Calculated properties

With r2SCAN ΔSCF on r2SCAN+rVV10 geometries, we obtain for a C atom (in C4H12NSi; bonded to N and 3 C) of the adsorbed product of the step O-H* + SiH2(NHtBu)2 → O-SiH2(NHtBu)* + tBuNH2 on OH-terminated amorphous SiO₂ (4.1 OH nm⁻²) (θ = 0.69 nm⁻²) (remark: not checked against measurements; one small patch, and a learned potential made the glass; the surface is metastable, as it has a lower form; the product may have lower forms) a core-level C 1s binding-energy shift (relative to C bonded to N and 3 C in gaseous SiH2(NHtBu)2) of 0.20 eV, an initial-state part of the C 1s shift (relative to C bonded to N and 3 C in gaseous SiH2(NHtBu)2) of 0.76 eV and a final-state (screening) part of the C 1s shift (relative to C bonded to N and 3 C in gaseous SiH2(NHtBu)2) of -0.56 eV.